Sr5Sn2Ge (space group P2_1/c) / r2SCAN meta-GGA / formation energy from the elements -0.65 eV/atom
Ag2In2Te3S (space group C2) / r²SCAN+rVV10 / formation energy from the elements -0.37 eV/atom
Ta5Re2Os8Al5 (space group I4/mmm) / r2SCAN meta-GGA / formation energy from the elements -0.58 eV/atom
RuTa2O7 (space group Pnna) / r²SCAN+rVV10 / formation energy from the elements -2.48 eV/atom
CaGeO3 perovskite (space group Pnma) / r2SCAN meta-GGA / formation energy from the elements -2.47 eV/atom [observed: CaGeO3 (triclinic, P-1): formation enthalpy = -1285.3 kJ/mol (298 K)]
Ti2ReIr (space group Fm-3m) / r2SCAN meta-GGA / formation energy from the elements -0.84 eV/atom
Ca3Y2Sb4 (space group I4/mmm) / r2SCAN meta-GGA / formation energy from the elements -1.09 eV/atom
SrTcO3 (space group Cmc2_1) / HSE06 hybrid DFT / formation energy from the elements -2.26 eV/atom